DFT results

[r2SCAN] KMgAuSe2 [P2/c]: volume per atom = 27.7 A^3/atom
[AM05] Ta4WRu3 [P4/mmm]: volume per atom = 15.7 A^3/atom